Computed values

Within sX-LDA, Mg8LaZn4 in C2/m is found to have a density of states within about 0.4 eV of the Fermi level of 0.325 states/eV per atom.
Within SOGGA, hexagonal TaFeGe in P6₃mc, #186 is found to have a density of states within about 0.4 eV of the Fermi level of 0.736 states/eV per atom, a spin polarisation near the Fermi level of -39.31 % and a largest spin moment on one atom of 0.917 μB.